At the HSE06 level, Ga on As's site next to Te on As's site in zinc-blende GaAs (F-43m) (charge 0, spin 1/2, about Cs symmetry, nucleus: As with 4 Ga at 2.46 to 2.47 Å, 3.99 Å from the atom with the most spin) shows a ⁷⁵As nuclear quadrupole coupling constant of 19.0 MHz, a η_Q of 0.15, an integrated spin magnetization in the atom's Voronoi volume of 0.064 electrons, a s-orbital spin population in the atom's PAW sphere of 0.003 electrons, a net p-electron spin within the atom's projector augmented-wave sphere of 0.033 electrons and an atomic d spin population ρ_d (PAW sphere) of 0.001 electrons.